r²SCAN predicts that a (001)-oriented surface of Ni-Al-Bi compound Ni10Al7Bi (I4/mmm) (no spin) has a surface energy of 0.12 J/m².

r²SCAN predicts that K3Ba70(BO3)24P23 (C2/m) has a volume of 22.6 Å³ per atom.

GGA-PBEsol gives the (111) surface of Nb4Pt4In3Ga (P-43m) (remark: may be polar) a surface energy of 1.82 J/m².

r²SCAN predicts that the Ni-Cu-Zn-Ga compound NiCuZnGa (F-43m) has a bulk modulus of 155 GPa.

r²SCAN gives the scandium hafnium gallium carbide Sc2Hf2GaC3 (R-3m) a volume of 14.8 Å³ per atom.

r²SCAN predicts that Pr6Dy9H4O15F11 (Cm) has a volume of 13.8 Å³ per atom.

r²SCAN predicts that a (114)-oriented surface of Au-Hg compound Au7Hg (I4/mmm) (slab: large) has an adsorption energy of H by r2SCAN of 0.12 eV, an adsorption energy of O by r2SCAN of 1.99 eV and an adsorption energy of H less that of O by r2SCAN of -1.87 eV.

r2SCAN+rVV10 predicts that GdHfW3(N2)(N3)23 (P1) has a density of 2.70 g/cm³, an energy above competing phases of 632 meV/atom and a cohesive energy of 4.55 eV/atom.

r²SCAN gives a (21-30)-oriented surface of molybdenum nitride Mo3N4 (P63/m) a surface energy of 1.28 J/m².

PBE0 predicts that CaLaBiO2F4 (P3m1) has a formation energy of -3.29 eV per atom.

DD-r2SCANH with spin-orbit coupling gives InAl3Sb4 (Pmn21) an excess of the least direct gap over the band gap by DD-r2SCANH of 0.03 eV.

r²SCAN gives Ba4SiTe2 (I-42d) a volume of 40.0 Å³ per atom.

r²SCAN predicts that Zr3Si2AsSe3 (Pmmn) has a formation energy of -1.21 eV per atom.

r²SCAN gives the Ni-Zn-Ga-Sn compound Ni8Zn3Ga3Sn10 (P2) a formation energy of -0.10 eV per atom.

r²SCAN predicts that AlTiSbO6 (Pnc2) has a bulk modulus of 228 GPa.

r²SCAN predicts that the yttrium nickel silicide YNi11Si (C2/m) has a volume of 11.8 Å³ per atom.

r²SCAN gives GaSi3C3N (C2221) a formation energy of -0.38 eV per atom.

r²SCAN predicts that the copper tantalum niobium oxide Cu13Ta4Nb8O36 (C2/m) has a volume of 13.7 Å³ per atom.

HSEsol predicts that Ba17HgSb6(BO3)6 (P31m) has a volume of 24.0 Å³ per atom.

r²SCAN predicts that a (11-21)-oriented surface of lanthanum silicide La2Si (P-62m) has a surface energy of 0.81 J/m².

PET-OMat corrected by r2SCAN+U, by classical dynamics gives infinite-layer CaCuO2 an activation energy of O's diffusion with 2% of its sites empty, in dynamics under a potential corrected by DFT of 0.76 eV and a log ionic conductivity of O (or its upper limit) at 1200 K with 2% of its sites empty of -1.37 log₁₀ of S/cm.

GGA-PBEsol gives K2HfSi3O9 (P63/m) a shear modulus of 39 GPa and a Young's modulus of 98 GPa.

r²SCAN gives SrOsSi2 (Cmcm) a formation energy of -0.44 eV per atom.

r2SCAN+rVV10 predicts that the (100) surface of K2LiGdH6 (Fm-3m) has a surface energy of 0.36 J/m².

r²SCAN predicts that the (001) surface of Si6O11S2 (C2) (remark: may be polar) has a surface energy of 0.75 J/m².

r2SCAN+rVV10 predicts that rhombohedral Sb2Se3 (R-3m) (no spin) has a density of 5.86 g/cm³ and a cohesive energy of 2.99 eV/atom. In experiments on Sb2Se3 (Pnma), the density is 5.81 g/cm³ (300 K) and the cohesive energy is 2.82 eV per atom (heats of formation).

r²SCAN predicts that the tantalum niobium gold carbide TaNb2Au2C2 (R-3m) has a bulk modulus of 209 GPa.

r²SCAN gives a neutral nitrogen vacancy defect (VN) in CaSi7N10 (Pc) a change of the net moment by a vacancy of 1 μB.

r²SCAN predicts that Zr2CTe2 (P-3m1) has a density of 6.55 g/cm³, an energy above competing phases of 139 meV/atom, a cohesive energy of 5.61 eV/atom and a states at Fermi level of 0.65 per eV per atom.

HSE predicts that chalcopyrite beryllium silicon nitride (I-42d) has a theoretical band gap of 4.88 eV.

r²SCAN gives ZnTaAsO6 (P2/m) a formation energy of -2.00 eV per atom.

r²SCAN predicts that the MgB2C2(100) surface (Pmc21) has a work function of 2.97 eV.